methylated amorphous SiO2 (a model of SiOCH), with 2.8 Si-CH3 and 1.4 OH per nm², carrying the product of O-H* + Ru(EtCp)2 → O-Ru(EtCp)* + EtCpH, reaction Ru(EtCp)* + H2 → RuH* + EtCpH, 1.45 nm² cell, gas at 10 Pa; transition-state theory on optB88-vdW//r2SCAN+rVV10 (remark: not checked against measurements; a lower path may exist; a spin crossing wasn't calculated; one patch of a glass that a learned potential made; the precursor's own reaction is doubtful; the product can fall back, so it assumes a further step that takes 1 s; the slab may have a lower form); log10(net TOF / s⁻¹) at 150 °C, without competing reactions -26.8; log10(net TOF / s⁻¹) at 250 °C, without competing reactions -23.6; log10(net TOF / s⁻¹) at 350 °C, without competing reactions -19.5; log10(net TOF / s⁻¹) at 450 °C, without competing reactions -15.6